{"compound": "BaFe7Sc15InS32", "space_group": "No. 8", "method": "DFT (r2SCAN)", "calculated band gap E_g [eV]": 0.37}
{"compound": "InGaAl2Te6", "space_group": "No. 1", "method": "DD-RSH-CAM with spin-orbit coupling", "calculated band gap E_g [eV]": 1.46}
{"compound": "HfGe2MoTe3O2F16", "space_group": "No. 5", "method": "DD-r²SCANH with spin-orbit coupling", "calculated band gap E_g [eV]": 3.70}
{"compound": "Tl8Al4Si2Te3Se11", "space_group": "P1", "method": "r²SCAN+rVV10", "calculated band gap E_g [eV]": 1.08}
{"compound": "InPO4", "space_group": "No. 31", "method": "DFT (r2SCAN)", "calculated band gap E_g [eV]": 3.69, "measured": "InPO4 (orthorhombic, Cmcm): band gap 4.5 eV"}
{"compound": "Rh2SbTe", "space_group": "No. 187", "method": "r²SCAN+rVV10", "calculated band gap E_g [eV]": 0.00}
{"compound": "Ga4Nb3O14", "space_group": "No. 2", "method": "hybrid DFT (HSE06)", "calculated band gap E_g [eV]": 1.99}
{"compound": "Lu3GeNb3WO16", "space_group": "No. 1", "method": "DD-RSH-CAM with spin-orbit coupling", "calculated band gap E_g [eV]": 3.13}
{"compound": "Rb3Mg3CH3Br8", "space_group": "No. 40", "system": "start: r²SCAN", "method": "GW (G0W0 from r²SCAN)", "calculated band gap E_g [eV]": 6.33}
{"compound": "Ba2XeO6", "space_group": "No. 225", "method": "hybrid DFT (HSE06)", "calculated band gap E_g [eV]": 4.00}
{"compound": "RbKLi2O2", "space_group": "C2/m", "method": "hybrid DFT (HSE06)", "calculated band gap E_g [eV]": 4.10}
{"compound": "Cu3Ga4Se8", "space_group": "No. 6", "method": "r²SCAN+rVV10", "calculated band gap E_g [eV]": 0.00}
{"compound": "LiRh4In3Ga2", "space_group": "Cmmm", "method": "DFT (r2SCAN)", "calculated band gap E_g [eV]": 0.00}
{"compound": "Mg4W3TeO16", "space_group": "P2", "method": "DD-r²SCANH with spin-orbit coupling", "calculated band gap E_g [eV]": 5.59}
{"compound": "Sr2SnGeS4", "space_group": "No. 8", "method": "DD-r²SCANH with spin-orbit coupling", "calculated band gap E_g [eV]": 1.68}
{"compound": "MnHfO3", "space_group": "No. 161", "method": "r²SCANh", "calculated band gap E_g [eV]": 4.25}